Q: What does LDA give for wurtzite AlN doped with Si (6.25% of cation sites), charge-compensated by cation vacancies (2.08% of cation sites) (zero external stress, random alloy modelled by one Al44Si3N48 SQS) (remark: the same calculation in r2SCAN+rVV10 missed its lab check)?
A: The electromechanical coupling kt² is 8.1 %.

Task: estimate the PBEsol on rescaled r²SCAN geometries result for a sulfur interstitial defect in titanium nitride (TiN) (Fm-3m, #225) (S_N plus the kicked-out N atom, p_H2S = p_H2 = 1 bar, competing compounds not considered) (remark: not checked against measurements; the small cell strains the interstitial, raising its energy).
Answer: log10 of the solubility in S atoms per host atom (100 °C) -102.2, log10 of the solubility in S atoms per host atom (400 °C) -57.6 and log10 of the solubility in S atoms per host atom (800 °C) -36.8

Task: estimate the r²SCAN on r²SCAN+rVV10 geometries result for a surface O atom (bonded to H and 3 Al; donating an H bond to O; 0.1 Å below the adsorbate-free surface's top heavy atom) beside reacted acetylacetone (enol) (split into C5H7O2 (on Al) and H (on O)) on bare α-Al2O3(0001) (coverage 0.73 per nm²) (remark: other products may be lower).
Answer: Bader charge of O (ground state) -1.54 e and Bader charge of O (with the core hole, counting its charge) -0.95 e

Task: estimate the r2SCAN result for a Ga atom (bonded to 4 O; 3.32 Å from the defect) at an O vacancy holding two H (charge 0; as two H on metals; the missing O was bonded to 2 In and 2 Zn; nearest metals Zn at 2.1 Å, In at 2.2 Å, Zn at 2.6 Å, In at 3.2 Å and Ga at 3.4 Å) in amorphous InGaZnO4 of low density (5.24 g/cm³) (remark: not checked against measurements; a learned potential made the glass; includes a lasting rearrangement of the glass; with the core hole its sign may differ).
Answer: initial-state Ga 1s binding-energy shift (relative to its element's mean in the defect-free film) 0.34 eV and initial-state Ga 1s binding-energy shift (relative to the same atom without the defect) 0.07 eV

Task: estimate the rev-vdW-DF2 result for Cl ingress at the Si-terminated (111) face of NiSi2 (Cl coverage 2.0 atoms/nm², from the most stable surface site to the most stable subsurface site up to 2.58 Å deep) (remark: not checked against measurements; a lower route may have been missed; rough, as the saddle is mainly a motion of other atoms; the saddle leads to a state with a displaced host atom).
Answer: zero-point correction to the barrier 0.01 eV and rate prefactor (300 °C) 6.8e+11 s⁻¹

Task: estimate the PBEsol result for intermetallic NiAl (Pm-3m, #221) (under uniaxial tension along [111], all other stress components relaxed) (remark: not checked against measurements; in r2SCAN an instability sets in before the peak).
Answer: engineering tensile strain at the peak stress 25 %

Q: What does LAK on r²SCAN geometries give for an O atom (bonded to 2 In and 2 Zn; 3.20 Å from the defect) at an O vacancy (charge +2; the missing O was bonded to 3 In and 1 Zn; nearest metals In at 2.4 Å, In at 2.5 Å, Zn at 2.7 Å, In at 2.9 Å and Zn at 3.1 Å) in amorphous phase of In-Ga-Zn-O with 5:1:6 cation stoichiometry (remark: such values missed their lab check; a learned potential made the glass)?
A: The quadrupole coupling C_Q of ¹⁷O is -2.27 MHz.

Task: estimate the HSE06-D3(BJ)//r²SCAN+rVV10 result for the reaction O-H* + Hf(NMe2)4 → O-Hf(NMe2)3* + HNMe2 (Hf(NMe2)4 = tetrakis(dimethylamido)hafnium) at a full inhibitor layer of aniline (bound by aniline + OH* → C6H6N* + H2O; 4.2 per nm²) on Cu2O(100) with 5.6 bridging OH/nm² (model of native copper oxide) (in-plane cell area 1.43 nm²) (remark: not checked against measurements; from a constrained structure, not a true saddle).
Answer: transition-state energy (relative to the separated reactants) 4.03 eV and activation barrier (from the adsorbed state) 4.78 eV

Task: estimate the r²SCAN + T-matrix and Boltzmann transport result for S on N's site in wurtzite AlN (P63mc) (charge +1, no free-carrier scattering, 1e20 defects/cm³) (remark: this method missed its lab check on dopants that give free carriers; the defect's scattering is probably a little low).
Answer: lattice thermal conductivity at 300 K (perpendicular to c) 200 W/(m K) and lattice thermal conductivity at 300 K (along c) 187 W/(m K)

Q: What does r²SCAN+rVV10 give for AlMe2Cl adsorbed on amorphous Si2N2O with 1.7 NH2, 3.4 OH and 3.4 NH per nm² (non-dissociative adsorption, θ = 0.85 nm⁻²) (remark: one small patch, and a learned potential made the glass; the surface is metastable, as it has a lower form)?
A: The net Bader charge on the adsorbate is 0.05 e and the vacuum level shift on adsorption is 0.53 eV.

Q: What does optB88-vdW//r²SCAN+rVV10 give for (cyclopentadienyl)trimethoxohafnium adsorbed on a-HfO2 with a surface OH coverage of 6.7 per nm² (in-plane cell area 1.19 nm²) (remark: not checked against measurements; one patch of a glass that a learned potential made)?
A: The molecular adsorption energy (negative if bound) is -2.66 eV.

Q: What does HSE06 on r²SCAN+rVV10 geometries give for a free-standing (10-11) film of 4 cation layers cut from hexagonal (P-3m1) La2O3 (indexed on a 3.9 × 3.9 × 6.1 Å cell, bare) (remark: this method missed its lab check; the k-mesh can miss a band edge)?
A: The ionisation energy (from the bulk band edge, mean of both faces) is 2.62 eV.

Task: estimate the LDA result for wurtzite AlN with Hf on 6.25% of the cation sites and compensating vacancies on 2.08% of the cation sites ((0001) film at -1% biaxial strain, one quasi-random Al44Hf3N48 cell, single domain) (remark: not checked against measurements).
Answer: elastic constant C11 374 GPa, elastic constant C12 156 GPa, elastic constant C13 117 GPa, elastic constant C33 341 GPa and elastic constant C44 100 GPa

Q: What does RPBE on rev-vdW-DF2 geometries give for single K atom on freestanding pristine monolayer 1H-TaS2 (remark: not checked against measurements)?
A: The barrier to pass through the sheet from where it lands is 8.18 eV.

Task: estimate the ωB97M-V without VV10//ωB97X-D3(BJ) result for gaseous VCl3I (name: trichloroiodovanadium) (remark: not checked against measurements).
Answer: mean static electronic polarizability 17.7 Å³

Task: estimate the r²SCAN+rVV10 result for a substrate-free Hf0.5Zr0.5O2 film 6 cation layers thick, cut parallel to the (001) plane of the monoclinic P21/c crystal (layered Hf/Zr ordering, 2 adsorbed HF per face, 27 Å² surface cell) (remark: not checked against measurements; sensitive to the arrangement of H).
Answer: mean bond length in cation layer 1 (counted from the face with the higher vacuum level) 2.110 Å, mean bond length in cation layer 2 (counted from the face with the higher vacuum level) 2.135 Å, mean bond length in cation layer 3 (counted from the face with the higher vacuum level) 2.134 Å, mean bond length in cation layer 4 (counted from the face with the higher vacuum level) 2.134 Å, mean bond length in cation layer 5 (counted from the face with the higher vacuum level) 2.133 Å and mean bond length in cation layer 6 (counted from the face with the higher vacuum level) 2.114 Å

Q: What does r²SCAN on r²SCAN+rVV10 geometries give for intact adsorbed AsH3 on Ru(0001), with a quarter layer of O in hcp hollows (2×2) (coverage 0.99 per nm²) (remark: at best metastable, as a reacted form is lower)?
A: The work function with the adsorbate is 4.61 eV.

Q: What does harmonic transition-state theory on r²SCAN+rVV10//rev-vdW-DF2 give for the reaction TiCpCl2* + AlH(CH3)2Cl* → Ti(CH3)CpCl2* + AlH(CH3)Cl* on Al-terminated γ-TiAl(110) (remark: the same calculation in rev-vdW-DF2 missed its lab check on barriers; the energy of spin polarization is rev-vdW-DF2's; a bond is so stretched that an adsorbate may be little more than its pieces; the barrier may be far too high, as the path may not begin at the reactant's lowest pose; only an estimate, as no saddle converged; the slab's lower magnetic state isn't used; further bonds break past the saddle)?
A: The log10 of the forward rate constant in s⁻¹ (200 °C, per site at unit coverages) is -3.0, the log10 of the forward rate constant in s⁻¹ (300 °C, per site at unit coverages) is -0.4 and the log10 of the forward rate constant in s⁻¹ (400 °C, per site at unit coverages) is 1.5.

Q: What does r2SCAN give for vacancy-compensated ZrO2:Sr (space group P42/nmc, 6.25 at.% Sr on a cation basis, 3.12% of O sites empty, dopants successively filling neighboring cation planes ⊥ b of the polar phase) (fully relaxed Zr30Sr2O62 supercell) (remark: the same calculation in r2SCAN+rVV10 missed its lab check)?
A: The energy relative to the polar Pca21 phase is -14.2 meV per formula unit.

Task: estimate the r2SCAN result for N on O's site in alpha-quartz SiO2 (P3221) (charge -1, C1 symmetry, local vibrational mode: the only one, an asymmetric Si-N-Si stretch) (remark: its lab check passed, but had no case like this).
Answer: isotope shift of the harmonic wavenumber (¹⁵N in place of ¹⁴N at the defect's N) -32.0 cm-1

Q: What does transition-state theory on ωB97M-V//r²SCAN+rVV10 give for the reaction O-H* + HfCp2Me2 → O-Hf(C5H5)Me2* + CpH (HfCp2Me2 = bis(cyclopentadienyl)dimethylhafnium) on amorphous Ta2O5 with 4.7 OH per nm² (1.27 nm² cell, gas at 10 Pa) (remark: r2SCAN+rVV10 missed its lab check on sticking probabilities; one patch of a glass that a learned potential made; the slab has a lower form; with estimated vibrations)?
A: The log10 of the net rate per site in s⁻¹, ignoring competing reactions (150 °C) is -5.8, the log10 of the net rate per site in s⁻¹, ignoring competing reactions (250 °C) is -4.0, the log10 of the net rate per site in s⁻¹, ignoring competing reactions (350 °C) is -3.7 and the log10 of the net rate per site in s⁻¹, ignoring competing reactions (450 °C) is -3.5.

Q: What does rev-vdW-DF2 give for the band of the antisymmetric Si-C stretch of CH3 bonded to Si (mixed with the rock of CH3 bonded to Si; 2 modes per cell) at the reacting site after the step C-H* + SiMe3(NMe2) → C-SiMe3* + HNMe2 on diamond(111), with one H on each top C atom (0.9 nm² cell) (remark: the product may have lower forms)?
A: The harmonic wavenumber (intensity-weighted mean) is 641 cm-1.

Q: What does ωB97M-V//r²SCAN+rVV10 give for the reaction N-SiH2Cl* + H → N-SiHCl* + H2 (hydrogen abstraction by a radical; following N-H* + SiH2Cl2 → N-SiH2Cl* + HCl; the grafted Si is bonded to one NH of the surface) on (0001) surface of β-Si3N4 covered by 6.0 NH2 and 6.0 NH per nm² (in-plane supercell area 1.50 nm²) (remark: not checked against measurements)?
A: The adsorption energy before reaction (negative if bound) is 0.06 eV, the reaction energy (from the separated reactants to the separated products) is -0.45 eV, the reaction energy (from the separated reactants to the adsorbed products, before desorption) is -0.51 eV and the desorption energy of the gaseous product is 0.06 eV.

Task: estimate the HSE06 ΔSCF result for a Si atom (bonded to 1 H at 1.51 Å and 4 N at 1.78 to 1.89 Å; bonded to the added H; 5.3 Å into the amorphous Si3N4 from the interface at the N face (000-1) of Al0.25Ga0.75N) at interstitial H (charge -1; 4.9 Å into the amorphous Si3N4 from the interface at the metal face (0001) of Al0.25Ga0.75N) in a stack of Si3N4/Al0.25Ga0.75N (polar faces) (remark: atoms' shifts narrowly missed their lab check; one small model of the interface; the frozen core made Si's shifts 12% too large in test molecules).
Answer: core-level Si 2p binding-energy shift (relative to the mean line inside the amorphous Si3N4 without the defect) -1.17 eV